Simulation summary

formula & symmetry & system & method & remark & result \\
\hline
tetragonal MgTaCo$_2$ & P4/mmm & - & MACE-MPA-0 (machine-learned potential) & - & E$_f$ -0.15 eV atom⁻¹ \\
Ga3PAs2 & P3m1 & +1.5% uniaxial strain along [0001] & MACE-MPA-0+D3(BJ) (machine-learned potential) & - & average volume per atom 22.1 Å³ per atom \\
tetragonal SrTaPt & P4/nmm & - & PBEsol & - & C$_{33}$ 87.54 GPa; C$_{44}$ 24.95 GPa; orientationally averaged unscreened plasma frequency 3.317 eV; ω$_p$ (basal plane) 3.857 eV; ω$_p$ ∥ c 1.802 eV; orientation-averaged ρλ product 16.56 10⁻¹⁶ Ω m² \\
YAlHfN2 & C2/m & - & rVV10 & - & average DOS within approximately ±0.4 eV of the Fermi level 0.426 states/eV per atom; shear modulus (VRH average) 66.85 GPa; Young's modulus (Voigt–Reuss–Hill average) 172.4 GPa; maximum zone-centre vibrational frequency of the computational cell 517.9 1/cm; Poisson's ratio (Hill) 0.289; polycrystalline longitudinal sound velocity 5.501 km s⁻¹ \\
Cd2SnO4 & Pbam & - & evGW@r²SCAN & - & calculated minimum vertical band gap 2.013 eV \\
MgZrRuAg & P4mm & - & PET-OMat-S (machine-learned potential) & - & average volume per atom 18.3 Å³ per atom \\
tetragonal TaNbSi$_2$As$_2$ & P4mm & - & HSE06 & - & E$_f$ -0.67 eV atom⁻¹ \\
Pb3Zn2Se2Te3 & R3m & - & TM & doubtful: the gap is so narrow that the bands may be inverted & hole effective mass m$_h$* harmonically averaged over directions 0.333 mₑ \\
monoclinic ZrTiZn$_{10}$ & C2/m & - & PET-OMAD-S (machine-learned potential) & - & shear modulus (VRH average) 49.11 GPa; Young's modulus (Voigt–Reuss–Hill average) 126.3 GPa; maximum zone-centre vibrational frequency of the computational cell 279.9 1/cm; ΔH$_{mix}$ relative to TiZn$_5$ (Cmmm) and ZrZn$_5$ (Cmmm) 7.402 meV atom⁻¹; Poisson's ratio (Hill) 0.286; polycrystalline longitudinal sound velocity 4.699 km s⁻¹ \\
tetragonal Hf$_2$Sn & I4/mcm & - & r²SCAN & - & average DOS within approximately ±0.2 eV of the Fermi level 0.327 states/eV per atom \\
tetragonal CdPbSe$_2$ & P4/mmm & - & SCAN+rVV10 & - & average volume per atom 25.9 Å³ per atom \\
trigonal CaLaPd$_2$As$_2$ & P$\bar{3}$m1 & [11$\bar{2}$0] axis strained uniaxially by +1.2% & r²SCAN & - & a-axis length 4.302 Å; cell length c 8.138 Å; density ρ 6.830 g/cm^3; ⟨d$_{NN}$⟩ 2.720 Å; shortest As–neighbor distance in the first coordination shell 2.494 Å; maximum first-shell As–neighbour separation r$_{max}$ 2.500 Å \\